Computed values

1. Al1 S3 Se1 W1 (space group Amm2): HSE06 volume 19.7 Å³/atom
2. intermetallic LaPd<sub>2</sub>Ga (space group R-3m): HSE06 volume 20.8 Å³/atom
3. Al2 As2 Ga3 P3 (space group Imm2): HSE06 volume 21.4 Å³/atom
4. intermetallic SrMgZn<sub>2</sub> (space group R3m): HSE06 (remark: doubtful: it includes the strain energy of another functional's geometry) energy of formation -0.12 eV/atom
5. zirconium titanium tin sulfide (ZrTiSnS<sub>6</sub>) (space group P3m1): HSE06+D3(BJ) calculated smallest direct gap 1.262 eV
6. Mg4 S2 Se1 Te1 (space group Pm): r²SCAN mean electronic relative permittivity 4.272, long-wavelength refractive index (mean over directions) 2.067
7. aluminum phosphide (AlP) (space group I4mm): r²SCAN volume 17.5 Å³/atom
8. titanium fluoride (TiF) (space group R-3m), -1% equibiaxial strain in (0001): r²SCAN density of states within about 0.2 eV of the Fermi level 0.316 states/eV per atom, mean Fermi velocity 1.784 10⁵ m/s
9. MgY2Al (space group Fm-3m): SG4 lowest optical phonon at the zone centre (negative if imaginary) 157.7 cm⁻¹
10. ordered ZnS<sub>0.8</sub>Se<sub>0.2</sub> (space group R3m): MACE-MPA-0 (machine-learned potential) (remark: without LO-TO splitting) top optical phonon 312 cm-1
11. NaGa4 (space group I4/mmm): PBEsol phonon-limited resistivity at 300 K 13.5 μΩ cm
12. ordered Mo<sub>0.5</sub>W<sub>0.5</sub>Te<sub>2</sub> (space group P-6m2), 1:1 superlattice: r²SCAN+rVV10 mean electron mass 0.48 m_e
13. ordered In<sub>0.5</sub>Ga<sub>0.5</sub>Sn (space group P4/mmm): PET-MAD-S 1.6 (machine-learned potential) energy of formation 0.16 eV/atom
14. francium rhodium fluoride (Fr<sub>2</sub>RhF<sub>5</sub>) (space group P4/mmm), -2% equibiaxial strain in (001): r²SCAN volume 22.4 Å³/atom
15. CaYNi2 (space group P4/mmm): PBEsol (remark: without LO-TO splitting) top optical phonon 220 cm-1
16. intermetallic HfNbFe (space group Imma), constrained to the TaNbFe lattice: r²SCAN density of states within about 0.2 eV of the Fermi level 0.740 states/eV per atom
17. stannite Ag<sub>2</sub>CoSnS<sub>4</sub>, +1.6% equibiaxial strain in (100): r²SCAN+rVV10 net moment 0.00 μB/atom
18. F6 N1 O2 Pt1 (space group Cmmm): rVV10 energy of formation -1.07 eV/atom
19. ZrTiZn (space group P4/mmm): r²SCAN+SOC volume 18.2 Å³/atom
20. Pt2 S3 Se3 Ti1 (space group P3m1), -3% equibiaxial strain in (0001): r²SCAN+rVV10 density of states within about 0.2 eV of the Fermi level 0.077 states/eV per atom
21. strontium calcium scandium oxide (SrCaSc<sub>4</sub>O<sub>8</sub>) (space group F-43m): AM05 calculated band gap 3.61 eV
22. wurtzite BP, -2% equibiaxial strain in (0001): PET-OMAD-S (machine-learned potential) energy relative to the unstrained cell 12.74 meV/atom, mean in-plane stress, positive in tension -9.060 GPa
23. NaAg2BiBr6 (space group R3): PBEsol volume 29.1 Å³/atom
24. intermetallic Mo<sub>2</sub>NiRh (space group Pmm2): r²SCAN phonon-limited resistivity at 300 K 16.5 μΩ cm
25. Be4SeO7 (space group F-43m), on the lattice of Be4TeO7: B1WC calculated band gap 1.24 eV
26. α-Rh<sub>2</sub>As: PET-OMAD-S (machine-learned potential) volume 15.2 Å³/atom
27. intermetallic SrPd<sub>2</sub>Al (space group Pmmn): PBEsol density of states within about 0.2 eV of the Fermi level 0.372 states/eV per atom, shear modulus (Hill average) 25.04 GPa, Young's modulus (Hill average) 65.97 GPa, Poisson's ratio (Hill average) 0.317, longitudinal speed of sound in a polycrystal 3.852 km/s, transverse speed of sound in a polycrystal 1.992 km/s
28. ordered SnS<sub>0.4</sub>Se<sub>0.6</sub> (space group R-3m): r²SCAN+SOC (remark: doubtful: it includes the strain energy of another functional's geometry) energy of formation -0.40 eV/atom
29. Al2 As1 Ga1 P2 (space group P3m1), [11-20] axis strained uniaxially by -1%: PBEsol energy relative to the unstrained cell 0.835 meV/atom, uniaxial stress, positive in tension -1.230 GPa
30. C40 CrSi<sub>2</sub>, -1.5% equibiaxial strain in (0001): PBEsol calculated band gap 0.38 eV; vs experiment: unstrained CrSi2 (P6222): band gap = 0.3 eV (approximate value)
31. SrRu2O6 (space group P-31m), -4.5% biaxial strain in the (0001) plane: PET-MAD-S 1.6+D3(BJ) (machine-learned potential) lowest optical phonon at the zone centre (negative if imaginary) 76.75 cm⁻¹
32. copper iridium tin sulfide (CuIrSnS<sub>4</sub>) (space group Imma): HSE06 calculated band gap 1.54 eV